Computed values

| formula | system | functional | result |
|---|---|---|---|
| D019 Al3Y(0001) with one adsorbed O atom per cell | in-plane cell area 137 Å² | r²SCAN | average Al-O bonding distance, added atoms to substrate atoms 1.82 Å; average Y-O bonding distance, added atoms to substrate atoms 2.23 Å |
| CsCl-type RuAl(110) with 8.0 O atoms/nm², randomly deposited and annealed | configurational average (2 samples), supercell area A = 101 Å² | r²SCAN | average Al-O bonding distance, added atoms to substrate atoms 1.79 Å; average Ru-O bonding distance, added atoms to substrate atoms 2.09 Å |